Simulation summary

crystal & symmetry & functional & result \\
\hline
Ag1 Al4 Cu2 & #65 & DFT-LDA & D(E) averaged from about 0.2 eV below to about 0.2 eV above E$_{F}$ 0.292 states/eV per atom \\
As4 Ge1 Mg2 Sn1 & #82 & DFT (r2SCAN) & directionally averaged hole effective mass (harmonic mean) 0.207 m_0; maximum zone-centre vibrational frequency of the computational cell 297.8 1/cm \\